[PBE+D3(BJ)] orthorhombic Sb₂Se₃ (Pnma), free-standing 2D crystal, 1L: theoretical Eg = 0.8 eV [observed: bulk Sb2Se3 (Pnma): band gap 1.2 eV (300 K)]
[SCAN] orthorhombic Hg₂Zn₃S₄Se(010) surface (Imm2), slab thickness = 4.0 Å: theoretical Eg = 1.8 eV